First-principles data

| Formula | Space group | Case | Theory | Remark | Total carbon spin population [electrons] | Total hafnium spin population [electrons] | Total oxygen spin population [electrons] | Total silicon spin population [electrons] |
|---|---|---|---|---|---|---|---|---|
| HfO2 | Pca21 | C on O's site next to Si on Hf's site, charge +1, spin 1/2, on the O site with 4 Hf at a mean 2.18 Å, about C1 symmetry | HSE06 | the electron may be partly the host's own | 0.72 | 0.04 | 0.21 | 0.02 |